Computed values

r2SCAN meta-GGA run on trigonal Nd2O2S in P-3m1 (remark: doubtful: the cell isn't fully relaxed) finished: maximum local spin moment = 2.674 Bohr magnetons